First-principles data

* Cs6Au3ClF2 (space group C2/m): r2SCAN+rVV10 shortest Au–Au bond length 2.91 Å, Cs–F nearest-neighbor distance 2.95 Å, Cs–Cl nearest-neighbor distance 3.31 Å, Cs–Au nearest-neighbor distance 3.40 Å